First-principles data

ZnHg2MgS4(11-20) surface (space group R3m), d_slab = 8.0 Å / AM05 / E_vac − E_VBM: 5.9 eV